When an Au interstitial defect (Au_i) in wurtzite AlN (space group No. 186) (in the q = +1 charge state) is calculated with PBEsol (remark: rough, as an atom is too loosely held to be harmonic), the radial force constant of the shortest Au–N pair is 20.9 eV/Å², the bond-stretching force constant between gold and its 2nd closest nitrogen atom is 11.8 eV/Å², the radial force constant of the shortest Au–Al pair is 14.3 eV/Å² and the bond-stretching force constant between gold and its 2nd closest aluminum atom is 9.3 eV/Å².